- N vacancy near the Si$_{3}$N$_{4}$/Al$_{0.25}$Ga$_{0.75}$N interface, polar faces of Al$_{0.25}$Ga$_{0.75}$N, 5.0 Å into the amorphous Si3N4 from interface 1, the metal face, (0001), of Al0.25Ga0.75N against Si3N4, at a site bonded to 3 Si: TASK (remark: one site in one model; one charge is only metastable; the glass itself may hold the carrier; includes a wider rearrangement of the stack; its rebonding leaves an atom further out short of a bond; the same calculation in HSE06 missed its lab check) +3/+1 trap level above the Al$_{0.25}$Ga$_{0.75}$N valence band edge 0.58 eV
- O vacancy near the SiO$_{2}$/Al$_{0.25}$Ga$_{0.75}$N interface, polar faces of Al$_{0.25}$Ga$_{0.75}$N, 1.4 Å into the amorphous SiO2 from interface 1, the metal face, (0001), of Al0.25Ga0.75N against SiO2, at a site bonded to 1 Ga + 2 Si: TASK (remark: one site in one model; a metastable level in HSE06; includes a wider rearrangement of the stack; not converged with the cell's size; the same calculation in HSE06 missed its lab check) 0/-1 trap level above the Al$_{0.25}$Ga$_{0.75}$N valence band edge 3.19 eV